First-principles data

When one impact of a neutral 25 eV Ar atom on Ge(100)-(2×1), with one Cl on each dimer atom (incident along the normal, aimed at a point 0.1 Å from the highest Ge atom, on a line that passes 0.70 Å from Cl 2.0 Å above the top and 0.10 Å from Ge at the top, slab at 0 K, depths below the host's highest atom, negative above it) is calculated with r²SCAN molecular dynamics (remark: one trajectory, not a mean), the shortest projectile–atom distance in the 41.6 fs snapshot is 2.71 Å, the shortest projectile–atom distance in the 57 fs snapshot is 2.24 Å, the shortest projectile–atom distance in the 92.3 fs snapshot is 2.81 Å, the shortest projectile–atom distance in the 128.6 fs snapshot is 3.28 Å, the shortest projectile–atom distance in the 209.6 fs snapshot is 3.20 Å and the shortest projectile–atom distance in the 251.6 fs snapshot is 3.75 Å.
We ran r²SCAN+rVV10 on the band of the antisymmetric C-H stretch of CH3 bonded to O (4 modes per cell) at the reacting site after the step O-Hf(OMe)3* → O-HfH(OMe)2* + H2C=O (earlier: Hf(OMe)4 monomer binds at O-H and loses OMe as MeOH) on SiO2(101) (α-cristobalite, 4.9 single silanols/nm²) (simulation cell of 1.6 nm²) (remark: not checked against measurements; the product may have lower forms) and found that its infrared intensity per cell for polarization perpendicular to the surface is 33 km/mol.
When a Ga atom (bonded to 4 O; 3.06 Å from the defect) at an O vacancy (charge 0; the missing O was bonded to 2 Ga and 1 Zn; nearest metals Ga at 1.4 Å, Ga at 1.7 Å, Zn at 2.3 Å, Ga at 3.1 Å and Ga at 3.1 Å) in amorphous Ga-Zn oxide (Ga:Zn = 2:1) is calculated with LAK on r²SCAN geometries (remark: such values missed their lab check; a learned potential made the glass), the nuclear quadrupole coupling constant C_Q of ⁷¹Ga is 8.2 MHz.
We ran rev-vdW-DF2//r²SCAN+rVV10 on the removal of one surface atom as TiBr(g) on rearranged form of bare C54-TiSi2(001), after adsorbing 3.8 Br per nm² (1.57 nm² cell) (remark: not checked against measurements; a rebuilt layer, which a real surface needn't reach; an upper bound) and found that its removal energy at the easiest site found, with any ligands taken from the surface is 6.31 eV.
When an In atom (bonded to 5 O at 2.07 to 2.24 Å) in a-InGaO (In:Ga = 2:1) (undefected host, quenched structure no. 4) is calculated with r²SCAN with semicore states (remark: such values missed their lab check, which had only other elements; a learned potential made the glass), the ¹¹⁵In quadrupolar coupling constant C_Q is 305 MHz.
We ran r²SCAN on r²SCAN+rVV10 geometries on Sn-doped 2H-MoS2 (P63/mmc) with 4.17% of Mo sites substituted (7.7×10²⁰ cm⁻³) (bulk van der Waals crystal, ordered neutral dopants, lattice fixed at undoped-host r2SCAN+rVV10 values, mm2 (C2v) site, without spin-orbit coupling) (remark: not checked against measurements; another form is close in energy, and other methods may prefer it; its carriers are neither clearly free nor bound) and found that its magnetic moment per dopant atom is 1.95 μ_B, its local magnetic moment of Sn is 0.03 μ_B and its magnetic moment on the atoms neighboring Sn is 0.06 μ_B.
We ran r²SCAN+rVV10 on a C atom (bonded to 3 H and C) of intact adsorbed EtSH on clean (1-102) face of Al2O3 in the alpha phase (areal coverage of 0.82 per square nanometer) (remark: at best metastable, as a reacted form is lower) and found that its length of the shortest carbon–hydrogen bond is 1.09 Å, its distance from C to its farthest bonded H neighbor is 1.10 Å, its C–C bond length is 1.52 Å and its z coordinate relative to the highest non-hydrogen atom of the slab without adsorbate is 2.2 Å.
When bare Ag(111) following bromine adsorption, 10.4 × 10¹⁴ cm⁻² Br added (cell area 0.86 nm²) is calculated with r²SCAN+rVV10 (remark: a rebuilt layer, which a real surface needn't reach), the pre-modification mean Bader charge, lifted surface Ag bonded to 4 added Br is -0.02 e, the mean Bader charge of lifted surface Ag bonded to 4 Br from the added atoms, after modification is 0.48 e, the pre-modification mean bond distance of intact back bonds to Ag for lifted surface Ag coordinated by 4 added Br is 2.883 Å and the mean Ag–Ag back-bond length after modification (intact bonds, lifted surface Ag bound to 4 added Br) is 3.231 Å.